DFT results

formula  symmetry  functional  electrons outside the atoms per formula unit
La12MgNi6  Im-3  DFT (r2SCAN)  0.52
Al2Ga9Mg  P6/mmm, no. 191  DFT (r2SCAN)  0.04
C2Hf4Si  Cmcm, no. 63  DFT (r2SCAN)  0.03
Y6Cu2N  P21/c  DFT (r2SCAN)  0.58
Ba6PdRh2  P-31m, no. 162  DFT (r2SCAN)  0.12
AuNi2Y5  I4/mcm, no. 140  DFT (r2SCAN)  0.05
ThZr2Sn  Cmcm  DFT (r2SCAN)  0.17
Np4O11Sc4  Pm, no. 6  r²SCAN+U  0.28
CaMg9Zn3  C2/m, no. 12  DFT (r2SCAN)  0.39
AlNiY4  F-43m, no. 216  DFT (r2SCAN)  0.31
Al2CLa6  Fm-3m, no. 225  DFT (r2SCAN)  0.11
AsBa7S5  Cmcm, no. 63  r²SCAN+rVV10  0.13